DFT results

When substitutional Al on one Si site 2.5 Å below the Si-terminated (112) surface of tetragonal MoSi₂ is calculated with BEEF-vdW on rescaled rev-vdW-DF2 geometries (remark: the same calculation in rev-vdW-DF2 missed its lab check on pure metals), the Al-for-Si substitution energy vs. solid aluminum and silicon is 0.19 eV and the solute segregation energy (zero at the corresponding site 4.4 Å deep, negative where this site is more stable) is 0.02 eV.
When a substitutional Sn impurity at a lattice site 4.2 Å beneath the (0001) surface of Ru is calculated with rev-vdW-DF2 (remark: this method missed its lab check on pure metals), the E_sub (Sn replacing Ru, solid α-Sn and solid Ru references) is 0.81 eV.
When H_Ti in TiSi₂(111) (C54 phase, Si-terminated, site depth 1.0 Å) (axes a < b < c, H sits at the side of the vacancy, whose formation is included) is calculated with BEEF-vdW on rescaled rev-vdW-DF2 geometries (remark: the same calculation in rev-vdW-DF2 missed its lab check on pure metals; the clean surface is partly reconstructed), the substitution energy (H taken from gaseous ½ H2, Ti returned to solid Ti) is 2.45 eV and the solute segregation energy (zero at the corresponding site 4.7 Å deep, negative where this site is more stable) is -1.68 eV.
When the NiSi(010) slab with one Ti atom substituted at the Si site 1.6 Å below its Ni/Si-terminated surface (lattice constants ordered b < a < c) is calculated with r2SCAN+rVV10 on rescaled rev-vdW-DF2 geometries (remark: the same calculation in rev-vdW-DF2 missed its lab check on pure metals), the Ti-for-Si substitution energy vs. solid titanium and silicon is 0.34 eV and the solute segregation energy (zero at the corresponding site 5.0 Å deep, negative where this site is more stable) is -0.40 eV.
When Ta in place of one Ru atom 4.2 Å below the Ru/Si-terminated CsCl-type RuSi(110) surface is calculated with BEEF-vdW on rescaled rev-vdW-DF2 geometries (remark: the same calculation in rev-vdW-DF2 missed its lab check on pure metals), the Ta-for-Ru substitution energy vs. solid tantalum and ruthenium is 1.95 eV.
When the Ag_Ir substitutional defect in the outermost plane of the stepped Ir(211) facet is calculated with r2SCAN+rVV10 on rescaled rev-vdW-DF2 geometries (remark: the same calculation in rev-vdW-DF2 missed its lab check on pure metals), the Ag-for-Ir substitution energy vs. solid silver and iridium is -0.43 eV and the solute segregation energy (zero at the corresponding site 4.6 Å deep, negative where this site is more stable) is -2.02 eV.
When the Sc-terminated ScSi(010) slab with Cu substituted at one Sc site 2.6 Å below the surface (axes c < a < b) is calculated with r2SCAN+rVV10 on rescaled rev-vdW-DF2 geometries (remark: the same calculation in rev-vdW-DF2 missed its lab check on pure metals), the Cu-for-Sc substitution energy vs. solid copper and scandium is 2.85 eV.
When the RuAl(110) slab with one Ti atom substituted at the Ru site 4.2 Å below its Al/Ru-terminated surface is calculated with r2SCAN+rVV10 on rescaled rev-vdW-DF2 geometries (remark: the same calculation in rev-vdW-DF2 missed its lab check on pure metals; the slab may have a lower magnetic state), the Ti-for-Ru substitution energy vs. solid titanium and ruthenium is -0.12 eV.